DFT results

We ran G0W0@r2SCAN + r2SCAN relaxation energies on the Si_{O} defect in YAG (YAG) (space group Ia-3d, #230) (remark: an unsure finite-size correction; the host's gap may be too narrow; not converged with the cell's size; not checked against measurements) and found that its transition level ε(6+/4+) measured from the VBM is 2.57 eV and its transition level ε(4+/2+) measured from the VBM is 4.35 eV.
We ran rev-vdW-DF2 on O2_Se in free-standing monolayer 1T-SnSe2 (remark: the same atoms are lower as another defect; one charge is never the lowest in HSE06 (negative U); such values missed their lab check) and found that its transition level ε(2+/1+) measured from the VBM is -0.21 eV, its transition level ε(2+/1+) measured down from the CBM is 0.93 eV and its vacuum-referenced (+2/+1) charge transition level is -6.39 eV.
We ran HSE06 on substitutional Cl on the Se site in freestanding 1T-HfSe2 monolayer (remark: a shallow level, mostly set by the cell's size; depends on the cell's size; such values missed their lab check) and found that its transition level ε(1+/0) measured from the VBM is 1.14 eV, its transition level ε(1+/0) measured down from the CBM is 0.23 eV and its vacuum-referenced (+1/0) charge transition level is -5.00 eV.
When K on C's site in 3C-SiC (space group F-43m) is calculated with HSE06 (remark: a less sure level; may be too deep), the transition level ε(1+/0) measured from the VBM is 2.08 eV and the transition level ε(1+/0) measured down from the CBM is 0.14 eV.
When P on Si's site next to interstitial H in beta-Si3N4 (space group P63/m) (net spin 0 μB at charge +2 and 1 μB at charge +1, in a metastable form at charge +1) is calculated with r2SCAN (remark: one charge is never the lowest (negative U); the pair isn't bound at some charges; this method missed its lab check), the transition level ε(2+/1+) measured from the VBM is 3.45 eV and the transition level ε(2+/1+) measured down from the CBM is 1.54 eV.
When interstitial As in α-quartz SiO2 (space group P3221) is calculated with DD-RSH-CAM (remark: a lower state may be missing; the host's gap may be too wide; this method missed its lab check), the transition level ε(3+/2+) measured from the VBM is 3.11 eV, the transition level ε(3+/2+) measured down from the CBM is 7.81 eV, the transition level ε(2+/1+) measured from the VBM is 4.76 eV, the transition level ε(2+/1+) measured down from the CBM is 6.17 eV, the transition level ε(1+/0) measured from the VBM is 5.12 eV and the transition level ε(1+/0) measured down from the CBM is 5.80 eV.
We ran HSE06 + a hydrogenic model with r2SCAN's band mass on the H_{Se} defect in wurtzite cadmium selenide (remark: spin-orbit coupling matters here, and is left out; this method missed its lab check) and found that its transition level ε(1+/0) measured from the VBM is 1.57 eV and its transition level ε(1+/0) measured down from the CBM is 0.02 eV.
When the Os_{Hf} defect in monoclinic hafnium oxide (space group P21/c, #14) (spin magnetic moments of 2 and 1 μB in charge states 0 and -1, respectively) is calculated with HISS (remark: this method missed its lab check), the transition level ε(0/1-) measured from the VBM is 4.07 eV and the transition level ε(0/1-) measured down from the CBM is 2.50 eV.
We ran HSE06 on Cl-site O in free-standing BiOCl single layer (remark: such values missed their lab check) and found that its transition level ε(0/1-) measured from the VBM is 1.08 eV, its transition level ε(0/1-) measured down from the CBM is 2.69 eV and its vacuum-referenced (0/-1) charge transition level is -7.10 eV.
We ran r2SCAN on O-site N in amorphous Ga-Zn mixed oxide ([Ga]:[Zn] = 2:1) (O site, d(Ga–O) = 1.81, 1.88 Å and d(Zn–O) = 1.99 Å in the defect-free cell) (remark: a learned potential made the glass; not checked against measurements, and a related check on crystals missed; one site in one model) and found that its transition level ε(1+/1-) measured from the VBM is 1.05 eV.
When interstitial As in Al7BN8 (space group Cm) (an ordered alloy) is calculated with DD-RSH-CAM (remark: a lower state may be missing; a charge may not be stable; this method missed its lab check), the transition level ε(1+/0) measured from the VBM is 3.56 eV, the transition level ε(1+/0) measured down from the CBM is 2.36 eV, the transition level ε(0/1-) measured from the VBM is 3.70 eV and the transition level ε(0/1-) measured down from the CBM is 2.21 eV.
We ran DD-r2SCAN on the H_{i}–F_{O} center in HfZrO4 (HZO) (space group Pc, #7) (ordered alloy, lowest-energy configuration for each charge state) (remark: not checked against measurements) and found that its transition level ε(0/2-) measured from the VBM is 5.52 eV, its pressure coefficient of the (0/-2) transition level relative to the valence band maximum is 14 meV/GPa and its pressure coefficient of the depth of the (0/-2) charge transition level below the conduction band edge is 0 meV/GPa.
We ran G0W0@r2SCAN + r2SCAN relaxation energies on the As_{i} defect in B4C (boron carbide) (space group Cm, #8) (remark: a lower state may be missing; a charge may not be stable; the host's gap may be too narrow; the guest may have taken a host atom's site; not converged with the cell's size; not checked against measurements) and found that its transition level ε(2+/1+) measured from the VBM is 0.26 eV.
We ran DD-RSH-CAM on the Ta_{i} defect in rutile germanium dioxide (space group P42/mnm, #136) (remark: a lower state may be missing; spin-orbit coupling matters here, and is left out; less sure for a partly filled d or f shell; an unsure finite-size correction; the host's gap may be too wide; this method missed its lab check) and found that its transition level ε(5+/3+) measured from the VBM is 3.17 eV and its transition level ε(5+/3+) measured down from the CBM is 2.06 eV.
When the C_{S} defect in wurtzite cadmium sulfide (space group P63mc, #186) is calculated with G0W0@r2SCAN + r2SCAN+rVV10 relaxation energies (remark: not converged with the cell's size; not checked against measurements), the transition level ε(3+/2+) measured from the VBM is 0.39 eV.
We ran r2SCAN on interstitial O in amorphous Ga-Zn oxide (Ga:Zn = 1:1) (at a site where it rests at charge 0 as a peroxide ion, with O bonded to Ga at 1.88 Å, Zn at 1.99 Å, and O bonded to Zn at 1.98 Å, Zn at 1.98 Å) (remark: a learned potential made the glass; not checked against measurements, and a related check on crystals missed; one site in one model) and found that its transition level ε(0/2-) measured from the VBM is 0.55 eV.
When the W_{i} defect in cubic yttrium oxide (space group Ia-3, #206) is calculated with DD-RSH-CAM (remark: a lower state may be missing; spin-orbit coupling matters here, and is left out; less sure for a partly filled d or f shell; a charge may not be stable; the host's gap may be too wide; this method missed its lab check), the transition level ε(5+/4+) measured from the VBM is 2.50 eV, the transition level ε(5+/4+) measured down from the CBM is 4.58 eV, the transition level ε(3+/2+) measured from the VBM is 4.45 eV, the transition level ε(3+/2+) measured down from the CBM is 2.63 eV, the transition level ε(2+/1+) measured from the VBM is 4.67 eV and the transition level ε(2+/1+) measured down from the CBM is 2.41 eV.
We ran HISS on the W_{i} defect in diamond cubic silicon (spin magnetic moments of 1 and 0 μB in charge states +1 and 0, respectively) (remark: this method missed its lab check) and found that its transition level ε(1+/0) measured from the VBM is 0.58 eV and its transition level ε(1+/0) measured down from the CBM is 0.84 eV. Experiment gives Si (Fd-3m) a defect level above the valence band of 0.4 eV (for W, donor, probably interstitial) and a defect level above the valence band of 0.4 eV (for W, donor, interstitial W, DLTS).
We ran dielectric-dependent range-separated hybrid r2SCAN on a vacant molybdenum site in free-standing monolayer MoS2 (2H polytype) with both in-plane lattice constants expanded by 4% (remark: such values missed their lab check) and found that its transition level ε(1-/2-) measured from the VBM is 1.88 eV, its transition level ε(1-/2-) measured down from the CBM is -0.12 eV and its vacuum-referenced (-1/-2) charge transition level is -4.48 eV.
When intralayer interstitial C in free-standing monolayer WS2 (2H phase) is calculated with rev-vdW-DF2 (remark: the same atoms are lower as another defect; a charge between them is left out, and may be lower; an unsure charge correction; such values missed their lab check), the transition level ε(0/2-) measured from the VBM is 2.46 eV, the transition level ε(0/2-) measured down from the CBM is -0.59 eV and the vacuum-referenced (0/-2) charge transition level is -3.47 eV.
We ran G0W0@r2SCAN + r2SCAN+rVV10 relaxation energies on the Br_{N} defect in h-boron nitride (remark: an unsure finite-size correction; the host's gap may be too narrow; not converged with the cell's size; not checked against measurements) and found that its transition level ε(2+/1+) measured from the VBM is 2.34 eV.
We ran HSE06 on an adatom of Au on free-standing monolayer 2H-MoTe2 (remark: such values missed their lab check) and found that its transition level ε(1+/0) measured from the VBM is 0.30 eV, its transition level ε(1+/0) measured down from the CBM is 1.26 eV, its vacuum-referenced (+1/0) charge transition level is -4.91 eV, its transition level ε(0/1-) measured from the VBM is 1.29 eV, its transition level ε(0/1-) measured down from the CBM is 0.28 eV and its vacuum-referenced (0/-1) charge transition level is -3.92 eV.
When C on Be's site in wurtzite BeO (space group P63mc) is calculated with G0W0@r2SCAN + r2SCAN relaxation energies (remark: the host's gap may be too narrow; not converged with the cell's size; not checked against measurements), the transition level ε(2+/0) measured from the VBM is 5.93 eV and the transition level ε(0/2-) measured from the VBM is 7.01 eV.
When Co on Zr's site in monoclinic ZrO2 (space group P21/c) is calculated with r2SCAN with HSE06 band edges (remark: less sure for a partly filled d or f shell; a charge may not be stable; the host's gap may be too narrow; this method missed its lab check), the transition level ε(2+/1+) measured from the VBM is 0.88 eV, the transition level ε(2+/1+) measured down from the CBM is 4.32 eV, the transition level ε(1+/0) measured from the VBM is 0.95 eV, the transition level ε(1+/0) measured down from the CBM is 4.26 eV, the transition level ε(2-/3-) measured from the VBM is 5.13 eV and the transition level ε(2-/3-) measured down from the CBM is 0.08 eV.